Compound, Symmetry, Functional, Energy relative to the P3m1 structure [meV/atom]
6H-SiC, P63mc, PET-OMat-S+D3(BJ) (machine-learned potential), -0.53